Computed values

barium palladium aluminum arsenide (Ba₂Pd₆AlAs) [R3̄m], gallium at the aluminum position, substitution level 1/4 / r2SCAN meta-GGA / ΔE_sub: 0.19 eV
intermetallic Zr₄NiZn₃ [P4/mmm], mercury at the zinc position (site 2 of 2), substitution level 1/12 / MACE-MPA-0 (machine-learned potential) / ΔE_sub: 0.53 eV
intermetallic NbRhCu₄ [F4̄3m], iridium at the rhodium position, substitution level 1/4 / vdW-DF2 (remark: doubtful: it includes the strain energy of another functional's geometry) / ΔE_sub: -0.09 eV
NaAgF2 [R-3m], Mg substituting for Na, 1 in 7 / optPBE-vdW (remark: doubtful: it includes the strain energy of another functional's geometry) / ΔE_sub: -1.81 eV
sodium thallium oxide (NaTlO₂) [I4₁/amd], mercury at the sodium position, substitution level 1/8 / PBEsol+D3(BJ) (remark: doubtful: it includes the strain energy of another functional's geometry) / ΔE_sub: 2.83 eV
intermetallic TaMn₄Rh [F4̄3m], chromium at the manganese position, substitution level 1/16 / SevenNet-0 (machine-learned potential) / ΔE_sub: 0.00 eV
KO₂Cl [Cmcm], tellurium at the chlorine position, substitution level 1/8 / HSE06 hybrid DFT / ΔE_sub: -1.47 eV
intermetallic Cu₃Sn [P6₃/mmc], ruthenium at the copper position, substitution level 1/18 / r2SCAN+SOC (remark: doubtful) / ΔE_sub: 0.37 eV
platinum ditelluride [P3̄m1], tin at the tellurium position, substitution level 1/18 / DFT (PBEsol) / ΔE_sub: -0.23 eV
copper zinc tin oxide (Cu₂ZnSnO₄) [C2/m], cadmium at the zinc position, substitution level 1/4 / r2SCAN+D3(BJ)-ATM / ΔE_sub: 0.80 eV
intermetallic Zr₂CuAl₅ [Pbam], tantalum at the zirconium position, substitution level 1/8 / DFT-LDA (remark: doubtful: it includes the strain energy of another functional's geometry) / ΔE_sub: 1.09 eV
intermetallic Mg₂Ga₉Al [P4/mmm], silicon at the gallium position (site 1 of 4), substitution level 1/18 / optB86b-vdW (remark: doubtful: it includes the strain energy of another functional's geometry) / ΔE_sub: 0.69 eV